First-principles data

When the (21-34) surface plane of sodium tin sulfide NaSnS2 in R-3m (NaSnS2 termination above NaSnS2) is calculated with r2SCAN, the outward displacement of the outermost S atoms relative to the slab centre is -0.17 Å, the outward displacement of the outermost Na atoms relative to the slab centre is -0.10 Å and the outward displacement of the outermost Sn atoms relative to the slab centre is -0.06 Å. When the (101) surface plane of CaAu2 intermetallic in Imma (Ca termination above 2 Au) is calculated with r2SCAN, the outward displacement of the outermost Ca atoms relative to the slab centre is -0.42 Å. We ran r2SCAN on the (010) surface plane of iridium silicide Ir3Si5 in P2_1/c (Si termination above half a plane of Ir2Si2 and 2 Ir) and found that its outward displacement of the outermost Si atoms relative to the slab centre is -0.42 Å. We ran r2SCAN on Zr3AlC2 MAX phase (10-10) in P6_3/mmc (half a plane of ZrAl termination above ZrC) and found that its outward displacement of the outermost Zr atoms relative to the slab centre is -0.22 Å and its outward displacement of the outermost Al atoms relative to the slab centre is -1.38 Å. When the (10-11) surface plane of SmOs2 intermetallic in P6_3/mmc (half a plane of Os termination above SmOs) is calculated with r2SCAN, the outward displacement of the outermost Os atoms relative to the slab centre is -0.35 Å. When the (001) surface plane of YPdSn intermetallic in Pnma (Y termination above PdSn) is calculated with r2SCAN, the outward displacement of the outermost Y atoms relative to the slab centre is -0.40 Å. When K3La(AsO4)2 (100) in P2_1 (K termination above O) is calculated with r2SCAN, the outward displacement of the outermost K atoms relative to the slab centre is -0.22 Å. When the (011) surface plane of Fe3Ni2 intermetallic in Immm (half a plane of Fe termination above Fe and Ni) is calculated with r2SCAN, the outward displacement of the outermost Fe atoms relative to the slab centre is -0.16 Å. When the (110) surface plane of lead telluride PbTe3 in P4/nmm (PbTe3 termination above PbTe3) is calculated with r2SCAN+rVV10, the outward displacement of the outermost Pb atoms relative to the slab centre is -0.12 Å. We ran r2SCAN on black ZnP2 (001) (ZnP termination above ZnP and P) and found that its outward displacement of the outermost P atoms relative to the slab centre is -0.43 Å and its outward displacement of the outermost Zn atoms relative to the slab centre is -0.86 Å. We ran r2SCAN on monoclinic HfMo2O8 (110) in C2/c (O termination above half a plane of Mo, O, O, 2 O and MoO) and found that its outward displacement of the outermost O atoms relative to the slab centre is -0.54 Å. When Ca2BN2H (210) in Pnma (N termination above H) is calculated with r2SCAN, the outward displacement of the outermost N atoms relative to the slab centre is -0.21 Å. We ran r2SCAN on the (112) surface plane of rhodium vanadium oxide RhVO4 in Cmcm (half a plane of O termination above half a plane of O and O) and found that its outward displacement of the outermost O atoms relative to the slab centre is 0.03 Å. We ran r2SCAN+rVV10 on monoclinic VTe2 (20-1) (2 Te termination above Te) and found that its outward displacement of the outermost Te atoms relative to the slab centre is 0.03 Å. We ran r2SCAN on the (010) surface plane of indium oxide In2O3 in Pbca (O termination above O and O) and found that its outward displacement of the outermost O atoms relative to the slab centre is -0.25 Å. When the (11-20) surface of wurtzite MgTe in P63mc (ending in MgTe over MgTe) is calculated with r2SCAN+rVV10, the outward displacement of the outermost Mg atoms relative to the slab centre is -0.54 Å and the outward displacement of the outermost Te atoms relative to the slab centre is 0.19 Å.